H-containing B_Si complex near the SiO2/Si(001) interface (model no. 3) (3.5 Å into the Si from interface 1) was studied in HISS (remark: one site in one model; shallow levels aren't counted), where its stable charge state q for EF = EV (Si) equals 0.00 e and its charge state of lowest formation energy at the Si conduction band minimum equals -1 e.